* SrSn2Se3 (P-3m1), neutral Se vacancy (next to 6 Sn), 24-atom cell, from the pure elements: hybrid DFT (HSE06) (remark: doubtful: it includes the strain energy of another functional's geometry) formation energy 2.14 eV
* RuCo3Si8 (Fmmm), neutral Si-on-Co antisite (site 2 of 2), 24-atom cell, from the pure elements: r2SCAN+rVV10 (remark: doubtful: it includes the strain energy of another functional's geometry) formation energy 1.68 eV
* HfTi4Se8Te2 (P-3m1), neutral Te interstitial, 45-atom cell, from the pure elements: HSE06+D3(BJ) (remark: doubtful: it includes the strain energy of another functional's geometry) formation energy 1.67 eV
* nickel nitride (No. 182), neutral N interstitial, 24-site supercell, μ_N at the N-rich limit: PET-OMat-S (machine-learned potential) formation energy 1.63 eV
* W3Mo13 (Amm2), neutral Mo-on-W antisite (next to 7 Mo and 1 W), 32-atom cell, Mo-rich: PET-MAD-S 1.6 (machine-learned potential) formation energy 0.01 eV
* Ti3Te5 (No. 2), neutral Te vacancy (site 3 of 5), 32-site supercell, μ_Te at the Te-rich limit: DFT (LDA) (remark: doubtful: it includes the strain energy of another functional's geometry) formation energy 3.06 eV
* Cs2SiS3 (No. 12), neutral Si vacancy, pure-element reservoirs, 36-atom supercell: DFT (r2SCAN) formation energy 4.55 eV
* CsRbTeSe (No. 156), neutral Te interstitial, pure-element reservoirs, 36-atom supercell: PET-MAD-S 1.6 (machine-learned potential) (remark: doubtful) formation energy 0.65 eV